Relaxed structures from a DFT study of Hf on Ga's site next to a vacancy of Ga in Ga2O3 (C2/m)

They can include metastable forms and reference structures, such as a clean host or a free molecule. Learned potentials proposed many of the starting structures, and made any amorphous part.

A periodic cell (Ga66HfO102, net moment 2 μB), relaxed in HSE06:
169
Lattice="-3.3664 -4.563 -11.2802 -1.3865 -12.168 5.6401 -10.8923 6.084 -5.6401" pbc="T T T"
Ga -13.572 1.517 -15.246
O -13.101 -4.562 -13.484
O -13.099 -1.521 -13.481
O -13.103 1.519 -13.481
Ga -10.199 -3.028 -12.949
Ga -10.2 0.033 -12.938
O -9.226 -1.503 -12.654
O -9.221 -4.554 -12.641
Ga -13.436 -6.079 -12.342
Ga -13.438 -3.039 -12.332
Ga -13.426 0.003 -12.316
O -11.543 -6.094 -11.667
O -11.549 -3.041 -11.652
O -5.416 -4.561 -11.626
O -11.546 0.004 -11.641
O -13.595 -7.588 -10.889
O -7.458 -6.085 -10.935
O -13.588 -4.587 -10.894
O -7.466 -3.039 -10.918
O -13.601 -1.528 -10.91
Ga -11.682 -7.64 -10.279
Ga -11.688 -4.518 -10.277
Ga -11.717 -10.651 -10.219
Ga -5.575 -6.086 -10.228
Ga -5.578 -3.038 -10.224
Ga -11.717 -1.51 -10.214
Ga -11.698 1.529 -10.24
O -9.798 -7.603 -9.906
O -3.653 -6.093 -9.919
O -9.801 -4.56 -9.901
O -9.801 -1.502 -9.921
O -9.79 1.563 -9.901
Ga -8.803 -6.08 -9.651
Ga -8.807 -9.136 -9.64
Ga -8.817 -3.02 -9.638
Ga -8.821 0.031 -9.621
O -12.052 -12.168 -9.076
O -12.025 -9.11 -9.081
O -5.883 -7.614 -9.078
O -12.083 -6.081 -9.121
O -5.886 -4.562 -9.072
O -12.028 -3.049 -9.075
O -5.892 -1.516 -9.069
O -12.038 0.007 -9.073
O -12.101 3.008 -9.038
O -8.296 -9.163 -7.882
O -8.226 -6.086 -7.929
O -8.299 -3.007 -7.883
O -8.371 -12.16 -7.839
O -8.362 -0.007 -7.848
Ga -5.453 -13.678 -7.28
Ga -5.459 -10.65 -7.301
Ga -11.59 -9.04 -7.294
Ga -5.418 -7.609 -7.305
Ga -5.414 -4.561 -7.301
Ga -11.586 -3.125 -7.292
Ga -5.436 -1.511 -7.291
Ga -11.579 -0.031 -7.299
Ga -11.583 3.021 -7.282
O -4.46 -12.165 -6.996
O -10.616 -10.604 -7.023
O -4.45 -9.139 -7.006
O -10.509 -7.597 -6.988
O -4.44 -6.087 -7.015
O -10.509 -4.572 -6.988
O -4.445 -3.034 -7.013
O -10.61 -1.562 -7.019
O -10.599 1.502 -7
O -10.599 4.561 -7.019
Ga -8.572 -7.627 -6.788
Ga -8.572 -4.545 -6.792
Ga -8.697 -13.68 -6.684
Ga -8.708 -10.641 -6.672
Ga -2.536 -3.043 -6.679
Ga -8.702 -1.528 -6.68
Ga -8.683 1.51 -6.707
O -6.802 -13.69 -5.997
O -6.798 -10.658 -6.002
O -12.949 -9.129 -6.004
O -6.765 -7.627 -6.017
O -6.767 -4.546 -6.02
O -6.794 -1.511 -6.009
O -6.799 1.529 -6.011
O -12.952 -6.081 -5.857
Hf -10.893 -6.083 -5.64
O -8.835 -6.087 -5.423
O -8.857 -12.166 -5.272
O -8.836 -9.134 -5.273
O -2.713 -4.572 -5.271
O -8.837 -3.038 -5.276
O -2.74 -1.537 -5.261
O -8.854 -0.003 -5.28
O -8.852 3.042 -5.268
Ga -6.962 -12.165 -4.589
Ga -6.966 -9.136 -4.589
Ga -7.027 -6.088 -4.594
Ga -6.971 -3.041 -4.601
Ga -6.974 -0.002 -4.605
Ga -6.962 3.039 -4.589
Ga -13.214 -7.623 -4.489
O -5.04 -15.209 -4.276
O -5.042 -12.167 -4.267
O -5.047 -9.13 -4.272
O -11.277 -7.596 -4.292
O -5.075 -6.084 -4.284
O -11.277 -4.571 -4.292
O -5.062 -3.05 -4.268
O -11.171 -1.563 -4.257
O -5.067 0.004 -4.265
O -11.174 1.503 -4.267
Ga -4.068 -13.688 -3.957
Ga -4.061 -10.644 -3.971
Ga -10.2 -9.042 -3.988
Ga -4.078 -7.596 -3.99
Ga -4.071 -4.573 -3.989
Ga -10.196 -3.128 -3.986
Ga -4.093 -1.522 -3.98
Ga -10.2 -0.032 -3.982
Ga -10.201 3.029 -3.971
O -7.286 -10.653 -3.423
O -7.298 -7.608 -3.442
O -7.308 -4.566 -3.446
O -7.297 -1.518 -3.44
O -7.301 1.522 -3.439
O -3.586 -13.686 -2.194
O -3.596 -10.644 -2.198
O -9.759 -9.118 -2.206
O -3.608 -7.598 -2.217
O -9.701 -6.086 -2.159
O -3.615 -4.568 -2.211
O -9.761 -3.057 -2.199
O -3.621 -1.522 -2.209
O -3.624 1.531 -2.203
Ga -6.833 -7.607 -1.669
Ga -6.826 -4.563 -1.683
Ga -6.828 -1.516 -1.675
Ga -6.816 -10.656 -1.65
O -5.819 -12.168 -1.356
O -5.847 -9.121 -1.368
O -5.853 -6.084 -1.373
O -11.988 -4.564 -1.375
O -5.854 -3.042 -1.364
Ga -3.928 -9.116 -1.051
Ga -3.933 -6.086 -1.051
Ga -3.93 -3.046 -1.057
Ga -3.933 0.003 -1.052
Ga -3.868 -12.164 -1.046
Ga -10.098 -7.65 -1.003
Ga -10.104 -4.528 -1.001
O -2.058 -9.118 -0.367
O -8.199 -7.581 -0.386
O -2.037 -6.086 -0.368
O -8.191 -4.579 -0.391
O -2.042 -3.044 -0.362
O -4.129 -10.624 0.377
O -4.096 -7.593 0.362
O -10.244 -6.074 0.387
O -4.092 -4.561 0.357
Ga -2.186 -7.61 1.032
Ga -2.197 -4.572 1.043
Ga -2.323 -10.625 1.148
O -6.444 -9.112 1.366
O -6.435 -6.086 1.356
Ga -5.476 -10.642 1.665
Ga -5.435 -7.601 1.66
O -2.598 -9.088 2.242
O -2.523 -6.092 2.199
O -2.668 -12.165 2.289
Ga -2.091 -12.171 4.011

A periodic cell (Ga66HfO102, charge -2), relaxed in HSE06:
169
Lattice="-3.3664 -4.563 -11.2802 -1.3865 -12.168 5.6401 -10.8923 6.084 -5.6401" pbc="T T T"
Ga -13.593 1.512 -15.262
O -13.13 -4.549 -13.523
O -13.137 -1.506 -13.504
O -13.135 1.51 -13.483
Ga -10.195 -3.015 -12.948
Ga -10.199 0.053 -12.93
O -9.224 -4.529 -12.634
O -9.23 -1.485 -12.642
Ga -13.462 -6.088 -12.396
Ga -13.472 -3.026 -12.368
Ga -13.453 0.004 -12.316
O -11.602 -6.079 -11.74
O -11.579 -3.019 -11.685
O -5.384 -4.496 -11.624
O -11.549 0.002 -11.643
O -13.652 -7.622 -10.977
O -7.38 -6.079 -11.033
O -13.651 -4.54 -10.979
O -7.472 -3.032 -10.896
O -13.61 -1.51 -10.924
Ga -11.802 -7.644 -10.334
Ga -11.793 -4.519 -10.346
Ga -11.726 -10.633 -10.206
Ga -5.687 -6.077 -10.206
Ga -5.576 -3.047 -10.235
Ga -11.709 -1.525 -10.223
Ga -11.701 1.53 -10.247
O -3.71 -6.077 -9.914
O -9.922 -4.567 -9.854
O -9.794 -1.581 -9.897
O -9.783 1.485 -9.918
O -9.925 -7.607 -9.846
Ga -8.808 -9.027 -9.597
Ga -8.808 -3.148 -9.604
Ga -8.814 -0.053 -9.63
O -12.089 -6.079 -9.215
O -12.059 -12.154 -9.062
O -12.13 -9.122 -9.078
O -5.896 -7.623 -9.068
O -5.905 -4.544 -9.051
O -12.125 -3.038 -9.09
O -5.878 -1.509 -9.077
O -12.04 -0.004 -9.078
O -12.015 3.041 -9.097
Hf -10.2 -6.084 -8.46
O -8.341 -0.013 -7.858
O -8.36 -12.164 -7.842
O -8.275 -9.13 -7.83
O -8.27 -3.046 -7.842
O -8.311 -6.089 -7.704
Ga -5.468 -10.654 -7.315
Ga -11.592 -9.02 -7.316
Ga -5.465 -7.605 -7.299
Ga -5.451 -4.558 -7.288
Ga -11.591 -3.141 -7.323
Ga -5.42 -1.512 -7.298
Ga -11.578 -0.047 -7.301
Ga -11.589 3.01 -7.317
O -10.478 -7.601 -7.066
O -10.474 -4.561 -7.073
O -4.479 -12.178 -7.043
O -10.606 -10.587 -7.023
O -4.484 -9.13 -7.02
O -4.48 -6.088 -6.99
O -4.461 -3.045 -7.009
O -10.596 -1.578 -7.035
O -10.586 1.484 -7.03
O -10.605 4.535 -7
Ga -8.698 -13.698 -6.673
Ga -8.691 -10.643 -6.697
Ga -2.545 -3.037 -6.686
Ga -8.674 -1.535 -6.714
Ga -8.679 1.507 -6.695
Ga -8.606 -7.649 -6.574
Ga -8.598 -4.523 -6.586
O -6.798 -13.676 -6.014
O -6.79 -10.658 -5.996
O -12.928 -9.136 -6.024
O -6.777 -1.505 -6.006
O -6.79 1.523 -6.009
O -6.749 -7.627 -5.941
O -13.019 -6.088 -5.887
O -6.748 -4.546 -5.943
O -8.851 -12.17 -5.277
O -2.709 -4.576 -5.266
O -8.815 -3.024 -5.252
O -2.737 -1.587 -5.296
O -8.839 -0.005 -5.293
O -8.857 3.04 -5.27
O -8.82 -9.149 -5.234
O -8.797 -6.089 -5.18
Ga -6.947 -12.172 -4.604
Ga -6.927 -9.142 -4.552
Ga -13.104 -7.558 -4.634
Ga -6.929 -3.019 -4.555
Ga -6.945 0.008 -4.6
Ga -6.968 3.056 -4.585
Ga -6.938 -6.08 -4.524
O -5.046 -15.207 -4.272
O -5.027 -12.164 -4.29
O -5.023 -9.122 -4.26
O -11.176 -7.638 -4.286
O -11.18 -4.57 -4.295
O -5.038 -3.035 -4.261
O -11.174 -1.524 -4.298
O -5.041 0.028 -4.279
O -11.182 1.518 -4.287
O -5.029 -6.074 -4.237
Ga -4.057 -13.693 -3.992
Ga -4.042 -10.647 -3.981
Ga -10.205 -9.152 -3.972
Ga -4.039 -7.598 -3.965
Ga -10.227 -6.103 -4.006
Ga -4.041 -4.544 -3.956
Ga -10.21 -3.055 -4.009
Ga -4.05 -1.501 -4.006
Ga -10.197 0.002 -4.017
Ga -10.237 3.061 -4.002
O -7.263 -10.662 -3.416
O -7.27 -7.618 -3.397
O -7.277 -4.545 -3.4
O -7.265 -1.498 -3.423
O -7.297 1.533 -3.44
O -3.575 -1.509 -2.261
O -3.603 -13.708 -2.229
O -3.611 -10.628 -2.212
O -9.736 -9.138 -2.2
O -3.618 -7.591 -2.186
O -9.768 -6.107 -2.216
O -3.616 -4.541 -2.179
O -9.756 -3.06 -2.24
O -3.632 1.523 -2.183
Ga -6.796 -10.666 -1.637
Ga -6.836 -7.607 -1.623
Ga -6.824 -4.55 -1.631
Ga -6.806 -1.502 -1.633
O -5.797 -12.175 -1.366
O -5.852 -9.123 -1.352
O -11.996 -4.57 -1.379
O -5.859 -6.081 -1.341
O -5.853 -3.035 -1.345
Ga -3.82 -12.175 -1.074
Ga -10.104 -4.585 -1.085
Ga -3.933 -9.127 -1.027
Ga -10.089 -7.612 -1.04
Ga -3.939 -6.062 -1.027
Ga -3.924 -2.976 -1.005
Ga -3.929 -0.047 -1.006
O -2.034 -9.125 -0.384
O -2.037 -6.102 -0.373
O -8.219 -4.58 -0.387
O -2.007 -3.115 -0.375
O -8.194 -7.6 -0.347
O -4.134 -10.574 0.375
O -4.104 -7.586 0.373
O -10.256 -6.1 0.366
O -4.107 -4.564 0.384
Ga -2.217 -10.713 1.005
Ga -2.202 -7.627 1.027
Ga -2.208 -4.561 1.027
O -6.447 -9.089 1.39
O -6.437 -6.027 1.395
Ga -5.444 -10.615 1.677
Ga -5.455 -7.558 1.661
O -2.525 -9.148 2.179
O -2.523 -6.098 2.186
O -2.566 -12.18 2.261
Ga -2.091 -12.188 4.006
Ga -2.1 -9.144 3.956

A periodic cell (Ga66HfO102, net moment 2 μB), relaxed in DD-r2SCAN (26.5% exact exchange):
169
Lattice="-3.3153 -4.5262 -11.2031 -1.3831 -12.0698 5.6015 -10.7797 6.0349 -5.6015" pbc="T T T"
Ga -13.411 1.503 -15.144
O -12.944 -4.527 -13.39
O -12.943 -1.51 -13.389
O -12.948 1.507 -13.391
Ga -10.086 -3.003 -12.86
Ga -10.087 0.034 -12.852
O -9.111 -4.516 -12.556
O -9.115 -1.489 -12.569
Ga -13.286 -6.03 -12.253
Ga -13.286 -3.015 -12.245
Ga -13.276 0.002 -12.232
O -11.41 -6.044 -11.575
O -11.416 -3.016 -11.567
O -11.413 0.004 -11.558
O -5.343 -4.525 -11.544
O -7.371 -6.037 -10.861
O -13.449 -7.526 -10.816
O -13.441 -4.551 -10.821
O -7.379 -3.015 -10.847
O -13.456 -1.516 -10.839
Ga -11.59 -10.566 -10.152
Ga -11.556 -7.579 -10.205
Ga -5.505 -6.038 -10.158
Ga -11.561 -4.482 -10.202
Ga -5.509 -3.014 -10.155
Ga -11.571 1.516 -10.17
Ga -11.59 -1.497 -10.146
O -9.691 -7.543 -9.833
O -3.602 -6.045 -9.85
O -9.692 -4.524 -9.828
O -9.693 -1.489 -9.849
O -9.682 1.552 -9.83
Ga -8.702 -9.063 -9.573
Ga -8.699 -6.032 -9.582
Ga -8.712 -2.996 -9.571
Ga -8.716 0.032 -9.554
O -11.932 -12.069 -9.015
O -11.907 -9.04 -9.021
O -5.818 -7.554 -9.014
O -11.956 -6.033 -9.043
O -5.822 -4.526 -9.009
O -11.908 -3.024 -9.012
O -5.828 -1.504 -9.007
O -11.916 0.007 -9.011
O -11.98 2.982 -8.976
O -8.125 -6.038 -7.871
O -8.271 -12.061 -7.785
O -8.195 -9.091 -7.828
O -8.197 -2.982 -7.828
O -8.262 -0.007 -7.793
Ga -5.4 -10.565 -7.25
Ga -5.356 -7.549 -7.255
Ga -5.354 -4.526 -7.251
Ga -5.394 -13.568 -7.231
Ga -11.475 -8.965 -7.247
Ga -11.471 -3.102 -7.243
Ga -5.378 -1.5 -7.241
Ga -11.461 -0.032 -7.25
Ga -11.466 2.996 -7.233
O -4.403 -12.067 -6.951
O -10.502 -10.517 -6.978
O -4.392 -9.068 -6.96
O -4.383 -6.04 -6.97
O -4.39 -3.01 -6.968
O -10.496 -1.552 -6.974
O -10.485 1.489 -6.954
O -10.485 4.524 -6.976
O -10.393 -7.538 -6.946
O -10.392 -4.533 -6.945
Ga -8.474 -7.568 -6.739
Ga -8.474 -4.507 -6.742
Ga -8.588 1.497 -6.658
Ga -8.602 -13.569 -6.637
Ga -8.613 -10.555 -6.626
Ga -2.501 -3.018 -6.634
Ga -8.607 -1.516 -6.633
O -6.726 -13.58 -5.952
O -6.721 -10.573 -5.956
O -12.815 -9.054 -5.959
O -6.685 -7.568 -5.971
O -6.687 -4.508 -5.973
O -6.717 -1.499 -5.962
O -6.722 1.516 -5.965
O -12.826 -6.032 -5.819
Hf -10.78 -6.035 -5.601
O -8.735 -6.038 -5.384
O -8.767 -12.067 -5.239
O -8.745 -9.058 -5.241
O -2.681 -4.536 -5.24
O -8.746 -3.016 -5.243
O -2.711 -1.527 -5.229
O -8.764 -0.004 -5.246
O -8.762 3.016 -5.237
Ga -6.89 -12.067 -4.558
Ga -6.893 -9.062 -4.558
Ga -6.951 -6.038 -4.558
Ga -6.897 -3.017 -4.568
Ga -6.902 -0.003 -4.572
Ga -6.891 3.015 -4.559
Ga -13.087 -7.563 -4.46
O -11.168 -7.537 -4.257
O -5.021 -6.034 -4.251
O -11.168 -4.532 -4.256
O -4.988 -15.088 -4.247
O -4.99 -12.07 -4.237
O -4.993 -9.056 -4.241
O -5.008 -3.025 -4.234
O -11.058 -1.553 -4.224
O -5.015 0.004 -4.232
O -11.062 1.489 -4.234
Ga -10.09 -8.968 -3.959
Ga -4.027 -7.534 -3.962
Ga -4.02 -4.535 -3.961
Ga -10.085 -3.105 -3.955
Ga -4.044 -1.509 -3.951
Ga -10.091 -0.035 -3.952
Ga -4.02 -13.579 -3.932
Ga -4.012 -10.558 -3.945
Ga -10.092 3.002 -3.943
O -7.219 -10.567 -3.399
O -7.228 -7.548 -3.415
O -7.238 -4.527 -3.419
O -7.23 -1.507 -3.413
O -7.235 1.51 -3.414
O -3.543 -13.577 -2.182
O -3.553 -10.557 -2.185
O -9.653 -9.046 -2.19
O -3.562 -7.537 -2.202
O -9.605 -6.037 -2.159
O -3.57 -4.531 -2.195
O -9.654 -3.03 -2.182
O -3.576 -1.509 -2.193
O -3.58 1.519 -2.188
Ga -6.769 -7.547 -1.656
Ga -6.761 -4.525 -1.669
Ga -6.766 -1.503 -1.66
Ga -6.754 -10.57 -1.638
O -5.788 -9.049 -1.36
O -5.792 -6.035 -1.364
O -11.87 -4.527 -1.369
O -5.794 -3.017 -1.354
O -5.76 -12.071 -1.349
Ga -3.83 -12.066 -1.042
Ga -3.888 -9.043 -1.043
Ga -10 -7.588 -1
Ga -3.891 -6.038 -1.042
Ga -10.004 -4.491 -0.997
Ga -3.889 -3.021 -1.047
Ga -3.893 0.003 -1.044
O -2.036 -9.046 -0.36
O -8.12 -7.519 -0.381
O -2.014 -6.038 -0.361
O -8.112 -4.544 -0.386
O -2.019 -3.02 -0.356
O -4.096 -10.536 0.371
O -4.06 -7.532 0.356
O -10.151 -6.026 0.373
O -4.055 -4.525 0.352
Ga -2.168 -7.55 1.025
Ga -2.179 -4.536 1.036
Ga -2.307 -10.537 1.139
O -6.378 -6.038 1.35
O -6.389 -9.037 1.36
Ga -5.381 -7.54 1.65
Ga -5.425 -10.555 1.654
O -2.586 -9.014 2.227
O -2.51 -6.044 2.185
O -2.656 -12.067 2.27
Ga -2.082 -12.073 3.981

A periodic cell (Ga66HfO102, charge -2), relaxed in DD-r2SCAN (26.5% exact exchange):
169
Lattice="-3.3153 -4.5262 -11.2031 -1.3831 -12.0698 5.6015 -10.7797 6.0349 -5.6015" pbc="T T T"
Ga -13.435 1.499 -15.159
O -12.976 -4.513 -13.431
O -12.983 -1.493 -13.414
O -12.98 1.497 -13.393
Ga -10.082 -2.988 -12.859
Ga -10.085 0.055 -12.843
O -9.112 -4.49 -12.553
O -9.118 -1.471 -12.558
Ga -13.314 -6.039 -12.311
Ga -13.323 -3.001 -12.284
Ga -13.303 0.003 -12.233
O -11.471 -6.031 -11.654
O -11.449 -2.994 -11.603
O -11.417 0 -11.561
O -5.313 -4.463 -11.541
O -7.303 -6.03 -10.953
O -13.509 -7.561 -10.908
O -13.508 -4.505 -10.91
O -13.465 -1.499 -10.855
O -7.384 -3.004 -10.825
Ga -11.677 -7.583 -10.266
Ga -11.669 -4.482 -10.277
Ga -5.507 -3.021 -10.164
Ga -11.581 -1.514 -10.156
Ga -11.575 1.517 -10.176
Ga -11.599 -10.548 -10.138
Ga -5.62 -6.028 -10.133
O -9.695 -10.503 -9.814
O -9.818 -7.55 -9.783
O -3.663 -6.028 -9.845
O -9.815 -4.527 -9.791
O -9.685 -1.571 -9.826
O -9.676 1.471 -9.847
Ga -8.71 -0.055 -9.562
Ga -8.701 -8.952 -9.53
Ga -8.7 -3.125 -9.538
O -11.972 -6.03 -9.152
O -11.935 -12.056 -9
O -12.007 -9.048 -9.017
O -5.832 -7.564 -9.004
O -5.839 -4.505 -8.988
O -12.002 -3.015 -9.028
O -5.815 -1.497 -9.012
O -11.918 -0.005 -9.016
O -11.895 3.015 -9.035
Hf -10.089 -6.035 -8.402
O -8.26 -12.065 -7.788
O -8.175 -9.055 -7.775
O -8.171 -3.022 -7.787
O -8.242 -0.014 -7.803
O -8.206 -6.04 -7.652
Ga -5.41 -10.568 -7.265
Ga -11.478 -8.944 -7.266
Ga -11.477 -3.118 -7.273
Ga -11.461 -0.047 -7.252
Ga -11.475 2.986 -7.267
Ga -5.407 -7.543 -7.248
Ga -5.392 -4.522 -7.238
Ga -5.36 -1.5 -7.246
O -4.425 -12.081 -6.999
O -10.492 -10.499 -6.977
O -4.429 -9.057 -6.975
O -10.363 -7.543 -7.013
O -10.36 -4.52 -7.021
O -4.405 -3.022 -6.961
O -10.483 -1.567 -6.989
O -10.474 1.473 -6.984
O -10.492 4.498 -6.957
O -4.424 -6.039 -6.944
Ga -8.579 -1.522 -6.665
Ga -8.602 -13.587 -6.627
Ga -8.596 -10.556 -6.647
Ga -2.508 -3.014 -6.64
Ga -8.584 1.495 -6.647
Ga -8.509 -7.588 -6.526
Ga -8.501 -4.487 -6.538
O -6.721 -13.565 -5.968
O -12.794 -9.065 -5.979
O -6.699 -1.493 -5.959
O -6.712 1.511 -5.964
O -6.713 -10.571 -5.949
O -6.67 -7.565 -5.894
O -12.875 -6.04 -5.851
O -6.669 -4.509 -5.896
O -2.702 -1.572 -5.262
O -8.749 -0.005 -5.259
O -8.761 -12.07 -5.243
O -8.729 -9.076 -5.2
O -2.677 -4.54 -5.234
O -8.723 -2.998 -5.218
O -8.767 3.015 -5.238
O -8.707 -6.039 -5.15
Ga -6.875 -12.073 -4.57
Ga -12.971 -7.499 -4.605
Ga -6.872 0.008 -4.566
Ga -6.895 3.031 -4.555
Ga -6.855 -9.069 -4.519
Ga -6.863 -6.03 -4.493
Ga -6.856 -2.993 -4.521
O -4.974 -12.065 -4.258
O -11.065 -7.58 -4.251
O -11.069 -4.532 -4.26
O -11.064 -1.512 -4.266
O -11.071 1.505 -4.256
O -4.993 -15.083 -4.241
O -4.969 -9.048 -4.227
O -4.973 -6.024 -4.203
O -4.982 -3.007 -4.227
O -4.987 0.028 -4.245
Ga -4.006 -13.583 -3.964
Ga -3.991 -10.561 -3.954
Ga -10.122 -6.055 -3.981
Ga -10.101 -3.029 -3.981
Ga -3.996 -1.486 -3.975
Ga -10.089 0.002 -3.989
Ga -10.13 3.037 -3.977
Ga -10.096 -9.082 -3.944
Ga -3.988 -7.536 -3.937
Ga -3.989 -4.506 -3.927
O -7.195 -10.577 -3.39
O -7.202 -7.557 -3.373
O -7.209 -4.508 -3.376
O -7.198 -1.485 -3.396
O -7.23 1.521 -3.416
O -3.559 -13.6 -2.214
O -3.566 -10.541 -2.198
O -9.632 -9.065 -2.185
O -3.571 -7.53 -2.172
O -9.664 -6.059 -2.205
O -3.568 -4.504 -2.164
O -9.653 -3.036 -2.224
O -3.529 -1.497 -2.24
O -3.584 1.511 -2.167
Ga -6.732 -10.581 -1.624
Ga -6.773 -7.546 -1.612
Ga -6.762 -4.515 -1.619
Ga -6.741 -1.489 -1.619
O -5.735 -12.077 -1.357
O -11.881 -4.536 -1.374
O -5.792 -9.049 -1.345
O -5.799 -6.032 -1.335
O -5.793 -3.012 -1.341
Ga -3.778 -12.077 -1.069
Ga -10.007 -4.55 -1.079
Ga -3.893 -9.053 -1.02
Ga -9.99 -7.551 -1.034
Ga -3.897 -6.013 -1.02
Ga -3.887 -2.953 -0.994
Ga -3.891 -0.045 -0.995
O -2.013 -9.051 -0.377
O -2.015 -6.052 -0.367
O -8.14 -4.546 -0.382
O -1.987 -3.085 -0.366
O -8.114 -7.538 -0.341
O -4.095 -10.493 0.367
O -4.068 -7.526 0.367
O -10.163 -6.051 0.359
O -4.07 -4.528 0.378
Ga -2.196 -10.625 0.995
Ga -2.186 -7.566 1.021
Ga -2.19 -4.525 1.021
O -6.389 -9.016 1.383
Ga -5.388 -10.529 1.666
Ga -5.401 -7.497 1.651
O -2.554 -12.082 2.241
O -2.515 -9.075 2.164
O -2.512 -6.049 2.173
Ga -2.094 -9.073 3.928
Ga -2.086 -12.092 3.976

A periodic cell (Ga66HfO102, net moment 2 μB), relaxed in r2SCAN:
169
Lattice="-3.3555 -4.5596 -11.2827 -1.3864 -12.1589 5.6413 -10.8701 6.0794 -5.6413" pbc="T T T"
Ga -13.535 1.515 -15.247
O -13.054 -4.561 -13.484
O -13.051 -1.521 -13.485
O -13.055 1.518 -13.484
Ga -10.182 -3.026 -12.953
Ga -10.181 0.034 -12.946
O -9.202 -1.501 -12.661
O -9.197 -4.55 -12.648
Ga -13.404 -6.078 -12.341
Ga -13.403 -3.037 -12.333
Ga -13.394 0.002 -12.32
O -11.512 -6.089 -11.661
O -5.398 -4.558 -11.624
O -11.519 -3.039 -11.645
O -11.515 0.004 -11.638
O -13.569 -7.58 -10.897
O -7.442 -6.081 -10.94
O -13.561 -4.587 -10.899
O -7.45 -3.037 -10.926
O -13.574 -1.527 -10.918
Ga -11.662 -7.625 -10.268
Ga -11.664 -4.524 -10.265
Ga -11.694 -10.641 -10.223
Ga -5.561 -6.082 -10.229
Ga -5.564 -3.036 -10.226
Ga -11.691 -1.512 -10.216
Ga -11.673 1.526 -10.241
O -9.777 -7.599 -9.902
O -3.644 -6.089 -9.916
O -9.778 -4.557 -9.897
O -9.78 -1.5 -9.917
O -9.769 1.564 -9.899
Ga -8.782 -9.13 -9.639
Ga -8.779 -6.077 -9.647
Ga -8.791 -3.017 -9.637
Ga -8.796 0.033 -9.62
O -12.043 -12.158 -9.08
O -12.019 -9.104 -9.083
O -5.884 -7.61 -9.078
O -12.069 -6.076 -9.112
O -5.889 -4.559 -9.073
O -12.02 -3.047 -9.075
O -5.896 -1.515 -9.071
O -12.028 0.006 -9.075
O -12.092 3.004 -9.04
O -8.261 -9.158 -7.883
O -8.193 -6.082 -7.925
O -8.264 -3.004 -7.883
O -8.337 -12.151 -7.841
O -8.327 -0.006 -7.848
Ga -5.445 -13.667 -7.284
Ga -5.45 -10.642 -7.304
Ga -11.573 -9.031 -7.3
Ga -5.407 -7.604 -7.308
Ga -5.406 -4.559 -7.305
Ga -11.568 -3.125 -7.296
Ga -5.429 -1.51 -7.296
Ga -11.559 -0.033 -7.303
Ga -11.565 3.017 -7.287
O -4.446 -12.156 -7.002
O -10.593 -10.594 -7.03
O -4.435 -9.134 -7.01
O -10.49 -7.586 -7.001
O -4.426 -6.083 -7.021
O -10.49 -4.574 -7
O -4.433 -3.032 -7.019
O -10.586 -1.564 -7.025
O -10.576 1.5 -7.006
O -10.578 4.556 -7.027
Ga -8.552 -7.623 -6.788
Ga -8.553 -4.54 -6.791
Ga -8.678 -13.67 -6.686
Ga -8.689 -10.634 -6.675
Ga -2.529 -3.04 -6.681
Ga -8.682 -1.526 -6.682
Ga -8.664 1.512 -6.707
O -6.785 -13.68 -5.992
O -6.781 -10.649 -5.997
O -12.92 -9.118 -5.997
O -6.746 -7.622 -6.012
O -6.748 -4.544 -6.013
O -6.777 -1.511 -6.003
O -6.781 1.527 -6.005
O -12.924 -6.076 -5.863
Hf -10.871 -6.079 -5.64
O -8.817 -6.083 -5.419
O -8.842 -12.156 -5.279
O -8.822 -9.122 -5.283
O -2.708 -4.568 -5.279
O -8.822 -3.041 -5.285
O -2.737 -1.535 -5.269
O -8.84 -0.004 -5.285
O -8.836 3.039 -5.278
Ga -6.949 -12.156 -4.589
Ga -6.952 -9.128 -4.591
Ga -7.012 -6.083 -4.592
Ga -6.956 -3.039 -4.601
Ga -6.961 -0.002 -4.603
Ga -6.952 3.037 -4.59
Ga -13.189 -7.619 -4.491
O -5.032 -15.198 -4.273
O -5.035 -12.159 -4.263
O -5.037 -9.124 -4.268
O -11.252 -7.586 -4.281
O -5.065 -6.08 -4.279
O -11.252 -4.572 -4.28
O -5.052 -3.048 -4.263
O -11.149 -1.565 -4.252
O -5.059 0.003 -4.26
O -11.153 1.501 -4.262
Ga -4.054 -13.679 -3.957
Ga -4.048 -10.637 -3.968
Ga -10.173 -9.034 -3.985
Ga -4.063 -7.591 -3.987
Ga -4.056 -4.57 -3.986
Ga -10.169 -3.128 -3.982
Ga -4.079 -1.521 -3.977
Ga -10.174 -0.034 -3.978
Ga -10.174 3.026 -3.97
O -7.29 -10.645 -3.424
O -7.298 -7.603 -3.442
O -7.308 -4.561 -3.445
O -7.3 -1.519 -3.439
O -7.305 1.521 -3.439
O -3.564 -13.677 -2.195
O -3.573 -10.635 -2.198
O -9.721 -9.112 -2.207
O -3.582 -7.594 -2.217
O -9.673 -6.083 -2.17
O -3.589 -4.565 -2.211
O -9.723 -3.055 -2.198
O -3.596 -1.521 -2.208
O -3.601 1.53 -2.204
Ga -6.808 -10.648 -1.653
Ga -6.823 -7.601 -1.673
Ga -6.817 -4.56 -1.684
Ga -6.82 -1.515 -1.676
O -5.807 -12.159 -1.361
O -5.834 -9.115 -1.373
O -5.837 -6.08 -1.377
O -11.964 -4.56 -1.38
O -5.84 -3.04 -1.368
Ga -3.922 -6.082 -1.051
Ga -3.921 -3.044 -1.056
Ga -3.924 0.002 -1.052
Ga -3.86 -12.156 -1.048
Ga -3.92 -9.11 -1.05
Ga -10.077 -7.635 -1.016
Ga -10.08 -4.534 -1.014
O -2.05 -9.116 -0.357
O -8.18 -7.572 -0.383
O -2.029 -6.083 -0.361
O -8.173 -4.579 -0.385
O -2.035 -3.043 -0.355
O -4.126 -10.617 0.371
O -4.091 -7.589 0.357
O -10.229 -6.07 0.379
O -4.087 -4.559 0.352
Ga -2.182 -7.605 1.034
Ga -2.194 -4.568 1.045
Ga -2.32 -10.615 1.147
O -6.436 -9.104 1.37
O -6.426 -6.083 1.362
Ga -5.464 -10.634 1.668
Ga -5.422 -7.596 1.663
O -2.61 -9.081 2.243
O -2.534 -6.088 2.2
O -2.679 -12.156 2.285
Ga -2.093 -12.162 4.007
